formula  system  functional  remark  distance from the attacked B to the leaving N [Å]  distance from the attacked B to the molecule's S [Å]  distance from the molecule's S to the transferred H [Å]  distance from the leaving N to the transferred H [Å]
amorphous sp²-bonded BN  reaction B-N + H2S → B-SH + H-N of one molecule with one B-N bond, at one 1.51 Å bond picked as typical, with the attacked B bonded to 3 N, and the leaving N to 3 B at angles of 102° and 125° to the bond, at the transition state  r²SCAN+rVV10  the glass is a bond-switching model; the highest of 3 saddles; a higher saddle may lie on the way  2.03  1.99  2.90  1.04